Computed values

formula	space group	method	long-wavelength birefringence in the independent-particle approximation	static refractive index in the independent-particle approximation	observed
rock-salt TlBr	Fm3̄m	r2SCAN with independent particles and HSE06's gap, at long wavelengths	0.000	2.15	TlBr (Pm-3m): refractive index = 2.302 (long-wavelength limit, n infinity)
Al₅Nb₃O₁₂	Cmcm	r2SCAN+rVV10 with independent particles and HSE06's gap, at long wavelengths	0.663	2.43	-
ZrI₃	Pmmn	r2SCAN+rVV10 with independent particles and HSE06's gap, at long wavelengths	1.082	2.70	-
Y₄Si₃H₄Br₄F₁₀	C2/m	r2SCAN with independent particles and HSE06's gap, at long wavelengths	0.245	1.81	-
Sr₂LaNbN₄	P4̄2₁c	r2SCAN with independent particles and HSE06's gap, at long wavelengths	0.210	2.54	-
Ba₄HfTi₃O₁₂	I4mm	r2SCAN with independent particles and HSE06's gap, at long wavelengths	0.029	2.18	-
2H-CuFeO₂	-	r2SCAN+U with independent particles and r2SCAN+U's gap, at long wavelengths	0.131	2.83	-
Mg₃As₂I₁₂	P2/m	r2SCAN with independent particles and HSE06's gap, at long wavelengths	0.148	2.32	-